{"compound": "Fe11Si", "space_group": "Cmmm", "system": "spins ferromagnetic", "method": "OFR2", "formation enthalpy [eV per atom]": -0.10}
{"compound": "Dy₆Al₂O", "space_group": "Fm-3m", "method": "MACE-MPA-0 (machine-learned potential)", "formation enthalpy [eV per atom]": -0.83}